{"compound": "Fe3Pt", "space_group": "P2/m", "method": "PBEsol", "min. NN distance for Pt [angstrom]": 2.538}
{"compound": "TiPtO4", "space_group": "C2/m", "method": "rev-vdW-DF2", "min. NN distance for Pt [angstrom]": 2.034}